Simulation summary

crystal & system & theory & remark & result \\
\hline
gas-phase ion-pair formation e⁻ + YCl2(OEt) → YCl2⁻ + OEt⁺ (rearranged) + e⁻ & - & PBE0-D3(BJ)//ωB97X-D3(BJ) & not checked against measurements & thermochemical threshold energy at 0 K 9.87 eV \\
wurtzite AlN & complex of a H interstitial and an Al vacancy, charge 0, spin 1, about Cs symmetry, nucleus: Al with 4 N at 1.87 to 1.89 Å, 1.87 Å from the atom with the most spin, mean of 2 alike, the higher in isotropic coupling's size of 2 such & r2SCAN on HSE06 geometries & the isotropic part lacks core polarization & isotropic ²⁷Al hyperfine coupling a -13.7 MHz; axial ²⁷Al hyperfine coupling b (A∥ = a + 2b) 0.51 MHz \\